Simulation summary

formula & space group & system & theory & remark & result \\
\hline
HfZrSnS6 & P3m1 & - & rev-vdW-DF2 & - & formation energy -1.0 eV per atom \\
MoSe$_2$Te$_2$W & P$\bar{6}$m2 & - & rVV10 & doubtful & hole conductivity effective mass (directional harmonic mean) 0.857 m_0 \\
ordered InSb$_{0.75}$P$_{0.25}$ & P$\bar{4}$3m & - & DFT (PBEsol) & without LO-TO splitting & top zone-centre optical mode 274 cm-1 \\
BaHf$_2$O$_6$Sr & P4/mmm & (110) biaxial strain, ε = -0.8% & DFT (PBE) & - & lowest zone-center optical phonon frequency (negative if imaginary) 34.55 cm-1 \\
In5AlP6 & P3m1 & - & GFN1-xTB (tight binding) & - & lowest zone-center optical phonon frequency (negative if imaginary) 31.34 cm-1 \\
Ge$_2$Sc$_2$Te$_5$ & P$\bar{3}$m1 & uniaxial strain ∥ [0001]: -1.2% & rev-vdW-DF2 & - & volume 28 Å3/atom \\
Cr$_2$O$_7$Pb$_4$ & Cmce & - & PBE+U & - & length of lattice vector a 14.21 angstrom; unit-cell parameter b 5.500 angstrom; unit cell dimension c 10.75 angstrom \\
CuFeSn2O6 & R3 & - & DFT (PBE) & - & net magnetization 0.5 Bohr magnetons per atom \\